First-principles data

Within DFT-PBEsol, MgScZr2N [P4/mmm] is found to have a phonon-limited resistivity at 300 K of 22.5 μΩ cm.

CdPtSn [F4̄3m] was studied in DFT (LDA), where its formation energy equals -0.42 eV/atom.